Compound	Space group	Case	Functional	Result
CuAl5Se8	F-43m	at 600 K	DFT-r2SCAN	cubic force at classical thermal amplitudes (% of harmonic) 25; % of heat-carrying phonon scattering from 4ph processes 11; 100 × κ_C/(κ_P + κ_C) 14
GdYV₂O₈	I-4m2, No. 119	absolute temperature 300 K	DFT-r2SCAN	upper cut-off frequency enclosing 50% of the integrated spectral thermal conductivity κ(ω) 68 cm⁻¹; upper cut-off frequency enclosing 90% of the integrated spectral thermal conductivity κ(ω) 184 cm⁻¹
TiOBr (titanium oxybromide)	Pmmn, No. 59	absolute temperature 300 K	r²SCAN+U+rVV10	median group velocity v_g of the heat carriers in the most thermally resistive direction 1.5 km/s; median τ_ph (heat carriers, lowest-κ direction) 58 ps
K2PbO3	Pnma	-	DFT-r2SCAN	mean K on-site force constant 43 N/m; mean Pb on-site force constant 343 N/m; mean O on-site force constant 130 N/m